Calculated properties

r2SCAN run on BaZnSn2 (space group C2/c), Cu substituting for Zn, 1 in 8 finished: substitution energy = 0.1 eV
PBEsol run on YAg9Bi2 (space group C2/m) finished: density of states within about 0.4 eV of the Fermi level = 0.446 states/eV per atom
vdW-DF-C09 run on Ir3Co (space group Imm2), (100) surface, 5.4 Å film finished: magnetic moment = 0.6 μB per atom
r2SCAN run on Mo₅RuIrAl (space group No. 25), neutral Mo antisite on the Ru site (Mo_Ru), 32-atom supercell, referenced to the pure elements finished: formation energy = 0.0 eV
PBEsol run on Ga₃Al₅As₆Sb₂ (space group No. 160), substitutional Ge impurity at the As site (Ge_As) (site 4 of 6), 5.56% Ge-doped finished: calculated gap between filled and empty levels = 0.000 eV
r2SCAN+rVV10 run on trirutile Cr₂TeO₆(001), 18.3 Å slab finished: largest spin moment on one atom = 2.568 μB
r2SCAN run on Ir₂BiO₆ (space group No. 162), neutral Bi self-interstitial (Biᵢ), 27-atom supercell, referenced to the pure elements (remark: not the ground state) finished: formation energy = 2.2 eV
HSE06 run on La₃Ga₃Al₈ (space group No. 71), substitutional Hg impurity at the Ga site (Hg_Ga) (10-fold site), 1 out of 9 finished: density of states within about 0.4 eV of the Fermi level = 0.266 states/eV per atom